Calculated properties

Within r2SCAN, ZrTi<sub>3</sub>Co<sub>4</sub>Ge<sub>4</sub> [Pm] is found to have an E<sub>form</sub> of -0.6 eV per atom.